gas-phase reaction SeH(OiPr) → SeH(OH) + propene
functional: transition-state theory on ωB97M(2)//PBE0-D3(BJ)
remark: not checked against measurements
log10 of the high-pressure rate constant in s⁻¹ (200 °C): -12.8
log10 of the high-pressure rate constant in s⁻¹ (300 °C): -8.2
log10 of the high-pressure rate constant in s⁻¹ (400 °C): -4.9